DFT (PBE) run on B4 Ir1 Ta4 (C2/m) finished: magnetic moment = 0.00 μB per atom
r2SCAN+rVV10 run on Pd1 Se4 (P-1) finished: formation energy = -0.09 eV per atom
r2SCAN0 run on B2 sodium fluoride finished: theoretical least direct gap = 10.23 eV, density = 3.27 g/cm³, energy above competing phases = 147 meV/atom; vs measured: NaF (Fm-3m): band gap 11.0 eV; NaF (cubic, Fm-3m): density 2.79 g/cm³ (single crystal, 298 K)
DFT (r2SCAN) run on Li1 O4 Rh1 Sn1 (Imma) finished: magnetic moment = 0.00 μB per atom
r2SCAN+U run on Au1 F3 Fe2 (I-4m2) finished: volume = 18.9 Å³ per atom
DFT (r2SCAN) run on Fe2 Ge1 Se5 (C2) finished: lead of parallel spins over the best other order = -417 meV per magnetic atom
DFT (r2SCAN) run on Cr9 Pd1 Rb2 S16 (P1) finished: magnetic moment = 0.00 μB per atom
DFT (r2SCAN) run on Hf2 Np1 Pt5 Sc2 (Cmcm) finished: density = 14.22 g/cm³, cohesive energy = 6.54 eV/atom, states at Fermi level = 0.639 per eV per atom
DFT (r2SCAN) run on ZrMoGe (P-62m) finished: largest atomic moment = 0.58 μB, magnetisation = 0.17 T, size of the spin polarisation at Fermi level = 52 %, lead of parallel spins over the best other order = 19 meV per magnetic atom
DFT (r2SCAN) run on Ag1 P1 Sr1 (P6_3/mmc) finished: electronic permittivity by r2SCAN = 11.05
r2SCAN+U run on Hg1 Mn1 O6 Te1 (P312) finished: volume = 12.3 Å³ per atom
r2SCAN+rVV10 run on B4 O5 S1 (P2_1/m) finished: magnetic moment = 0.00 μB per atom
hybrid DFT (HSE06) run on Rb2LiRhBr6 (Fm-3m) finished: theoretical least direct gap = 2.29 eV
r2SCAN+U run on Ac1 Co1 O3 (Pm-3m) finished: volume = 12.1 Å³ per atom
DFT (PBE) run on Cs2KPdAu (P63/mmc) finished: magnetic moment = 0.00 μB per atom
r2SCAN+U run on F6 Ge2 Mn1 (C2/c) finished: magnetic moment = 0.00 μB per atom